First-principles data

Crystal & Space group & Theory & Result \\
\hline
Mg3ScS4 & Cmmm & r²SCAN+rVV10 & electronic density of states near the Fermi level (within about 0.2 eV) 0.323 states/eV per atom \\
Fe$_{3}$Ir & Pm-3n & HSE06 & electronic density of states near the Fermi level (within about 0.2 eV) 0.471 states/eV per atom; spin polarization near E$_{F}$ -54.90 %; maximum local spin moment 3.297 Bohr magnetons \\